First-principles data

[HSE06 ΔSCF on r2SCAN+rVV10 geometries] bare β-Ga2O3(010), surface Ga atom (bonded to 3 O, and to F of the adsorbate; 0.1 Å above the adsorbate-free surface's top heavy atom) beside reacted MoF6 (split into F4Mo (on Ga and O) and 2 × F (on Ga)), coverage 0.73 per nm² (remark: its lab check passed, but had no case like this; the surface is metastable, as it has a lower form; other products may be lower): binding energy offset of the gallium 2p3/2 photoemission peak from the substrate's own peak = -0.50 eV
[PBEsol ΔSCF on r2SCAN+rVV10 geometries] clean (110) surface of GaAs, surface Ga atom (bonded to 3 As, and to N of the adsorbate; 0.3 Å below the adsorbate-free surface's top heavy atom; one of 2 alike) beside intact adsorbed Hf(NMe2)4, coverage 0.74 per nm² (remark: its lab check passed, but had no case like this): binding energy offset of the gallium 2p3/2 photoemission peak from the substrate's own peak = -0.01 eV
[r2SCAN ΔSCF on r2SCAN+rVV10 geometries] clean (10-10) surface of GaN, surface Ga atom (bonded to 3 N, and to C of the adsorbate; 0.2 Å above the adsorbate-free surface's top heavy atom) beside reacted SiHMe3 (split into C2H7Si (on N) and CH3 (on Ga)), coverage 1.01 per nm² (remark: its lab check passed, but had no case like this; other products may be lower): binding energy offset of the gallium 2p3/2 photoemission peak from the substrate's own peak = 0.30 eV, Ga 2p3/2 XPS shift due to initial-state effects, measured from the substrate's own peak = 0.14 eV, final-state (screening) contribution to the Ga 2p3/2 binding energy shift from the substrate line = 0.16 eV